First-principles data

[PBEsol] Fe2 O3 [R-3c], +1.5% biaxial strain in the (10-10) plane, other dimensions held: average DOS within approximately ±0.2 eV of the Fermi level = 0.817 states/eV per atom, spin polarization around the Fermi energy = -94.80 %, highest spin magnetic moment among all atomic sites = 0.947 μ_B, energy difference ΔE with respect to the unstrained lattice = 6.605 meV per atom, mean biaxial stress (tension positive) = 8.726 GPa [measured: unstrained Fe2 O3 (α, R-3c): ordered moment 4.9 μB (for Fe, 4.2 K)]